formula  space group  theory  volume [Å^3/atom]
Cd<sub>4</sub>Hg<sub>2</sub>MgZnTe<sub>8</sub>  P1  HSE06  34.3
In<sub>2</sub>Ga<sub>7</sub>BN<sub>10</sub>  P1  r²SCAN  11.5
YNiGe<sub>2</sub>  Cmcm  MACE-MPA-0 (machine-learned potential)  18.1
Sc2LiAgHf2Se8  Imm2  r²SCAN  24.7
MgZn<sub>3</sub>S<sub>2</sub>TeSe  Pm  r²SCAN  23.1
GaAlSe3  Cmc21  r²SCAN+D3(BJ)  22.7
Ni<sub>7</sub>GaP<sub>2</sub>  I4/mmm  PBEsol  11.3
RhPt<sub>2</sub>Cu<sub>5</sub>  I4/mmm  r²SCAN+rVV10  12.7